First-principles data

AsCaH (Pnma) / DFT (PBEsol) (remark: without LO-TO splitting) / highest optical phonon frequency at Γ 1884 cm-1
Br$_{5}$Ca$_{2}$CdI (Cm) / HSE06+D3(BJ) (remark: without LO-TO splitting) / highest optical phonon frequency at Γ 242 cm-1
Ga$_{3}$PtSr (I4mm) / DFT (PBEsol) (remark: without LO-TO splitting) / highest optical phonon frequency at Γ 207 cm-1
In3Al2P2Sb3 (R3m), on the lattice of In3Al2As2Sb3 / r2SCAN meta-GGA (remark: without LO-TO splitting) / highest optical phonon frequency at Γ 404 cm-1
HfNa$_{2}$Rb$_{2}$Te$_{4}$ (C222) / HSE06 hybrid DFT (remark: without LO-TO splitting) / highest optical phonon frequency at Γ 215 cm-1
diplatinum silicide (I4/mmm) / HSE06 hybrid DFT (remark: without LO-TO splitting) / highest optical phonon frequency at Γ 333 cm-1
ordered Sn$_{0.5}$Ge$_{0.5}$S$_{0.25}$Se$_{0.5}$Te$_{0.25}$ (Pmm2) / PET-MAD-S 1.6 (machine-learned potential) (remark: without LO-TO splitting) / highest optical phonon frequency at Γ 212 cm-1
LaPdGa2Si (I4mm) / HSE06 hybrid DFT (remark: without LO-TO splitting) / highest optical phonon frequency at Γ 330 cm-1
Cu3Ge (Pm-3m) / PET-OMAD-S (machine-learned potential) (remark: without LO-TO splitting) / highest optical phonon frequency at Γ 213 cm-1
CaFe2O4-type strontium indate, -2% biaxial strain in the (010) plane / r2SCAN meta-GGA (remark: without LO-TO splitting) / highest optical phonon frequency at Γ 625 cm-1
MoRhTa$_{6}$ (Cmmm) / DFT (PBEsol) (remark: without LO-TO splitting) / highest optical phonon frequency at Γ 221 cm-1
AlZn$_{3}$ (C2/m), +2% biaxial strain in the (010) plane, other dimensions held / r2SCAN meta-GGA (remark: without LO-TO splitting) / highest optical phonon frequency at Γ 261 cm-1
Cu$_{4}$LiNb (F-43m) / HSE06 hybrid DFT (remark: without LO-TO splitting) / highest optical phonon frequency at Γ 363 cm-1
Bi$_{2}$La$_{3}$Se (Immm) / PET-OMAD-S (machine-learned potential) (remark: without LO-TO splitting) / highest optical phonon frequency at Γ 154 cm-1
LaMgP$_{2}$Pt$_{2}$ (P-3m1) / PET-OMat-S (machine-learned potential) (remark: without LO-TO splitting) / highest optical phonon frequency at Γ 298 cm-1
Ga4GeBi2Se (I-42m) / DFT (PBEsol) (remark: without LO-TO splitting) / highest optical phonon frequency at Γ 241 cm-1
Ag$_{2}$Co$_{3}$Cu$_{3}$ (P3m1) / PET-OMat-S (machine-learned potential) (remark: without LO-TO splitting) / highest optical phonon frequency at Γ 289 cm-1
cubic perovskite calcium ferrate(IV) (Pm-3m) / MACE-MPA-0 (machine-learned potential) (remark: without LO-TO splitting) / highest optical phonon frequency at Γ 487 cm-1
HfS$_{4}$Te (C2/m) / rev-vdW-DF2 (remark: without LO-TO splitting) / highest optical phonon frequency at Γ 315 cm-1
scandium oxysulfide (C2/c) / DFT (PBEsol) (remark: without LO-TO splitting) / highest optical phonon frequency at Γ 610 cm-1
MgPt2Al (I4/mmm) / DFT (PBEsol) (remark: without LO-TO splitting) / highest optical phonon frequency at Γ 351 cm-1
ordered ZnSn$_{0.5}$Si$_{0.5}$As$_{2}$ (I-42m), at 0.5 GPa / HSE06 hybrid DFT (remark: without LO-TO splitting) / highest optical phonon frequency at Γ 419 cm-1
AgAsGa$_{2}$Se$_{2}$ (I-4m2) / DFT (PBEsol) (remark: without LO-TO splitting) / highest optical phonon frequency at Γ 265 cm-1
AuF$_{6}$Rb (R-3m) / DFT-LDA (remark: without LO-TO splitting) / highest optical phonon frequency at Γ 632 cm-1
Cd$_{4}$Hg$_{2}$S$_{3}$Se$_{3}$ (P3m1) / DFT (PBEsol) (remark: without LO-TO splitting) / highest optical phonon frequency at Γ 283 cm-1
Ba$_{2}$Mg (I4/mmm), on the lattice of Ba2Al / PET-MAD-S 1.6 (machine-learned potential) (remark: without LO-TO splitting) / highest optical phonon frequency at Γ 171 cm-1
ordered Hg$_{0.5}$Mg$_{0.5}$Se$_{0.75}$Te$_{0.25}$ (P-4m2), +0.8% biaxial strain in the (100) plane / DFT-LDA (remark: without LO-TO splitting) / highest optical phonon frequency at Γ 292 cm-1
AuF$_{5}$Sr (P-1) / DFT (PBEsol) (remark: without LO-TO splitting) / highest optical phonon frequency at Γ 583 cm-1
S$_{2}$SnSr (Pm) / DFT (PBEsol) (remark: without LO-TO splitting) / highest optical phonon frequency at Γ 225 cm-1
Cl$_{4}$CuGa (I-4), -2% biaxial strain in the (001) plane / DFT (PBEsol) (remark: without LO-TO splitting) / highest optical phonon frequency at Γ 351 cm-1
iron disilicide (Fm-3m), +0.5% biaxial strain in the (111) plane / HSEsol (remark: without LO-TO splitting) / highest optical phonon frequency at Γ 336 cm-1
B$_{2}$CrV (Amm2), at 5 GPa / DFT (PBEsol) (remark: without LO-TO splitting) / highest optical phonon frequency at Γ 835 cm-1